## CoRu₃In (Cm)
r2SCAN meta-GGA results
density: 11.01 g/cm³
energy above competing phases: 300 meV/atom
cohesive energy: 4.97 eV/atom
states at Fermi level: 0.92 per eV per atom